First-principles data

BaSrTi2O6 (space group I4mm), +1.5% shear strain between [001] and [100] by DFT (PBE) -> calculated band gap 2.12 eV [experiment: Ba0.5Sr0.5TiO3 (alloy, Pm-3m): optical gap 3.05 eV (film, spin-coated at 5500 rpm on Si, annealed at 850 C, Tauc plot from reflectance)]